With r2SCAN+rVV10, we obtain for BrIZn (space group P3m1, #156) a magnetization M of 0.00 Bohr magnetons per atom.
With r2SCAN+rVV10, we obtain for Cl15K6Rb4Tl5 (space group C2/m, #12) a magnetization M of 0.00 Bohr magnetons per atom.
Calculations on SnI2 (space group Pmmn) with rev-vdW-DF2 yield a magnetization M of 0.00 Bohr magnetons per atom.
Calculations on Hf2PbTi (space group I4/mmm, #139) with r²SCAN yield a magnetization M of 0.00 Bohr magnetons per atom.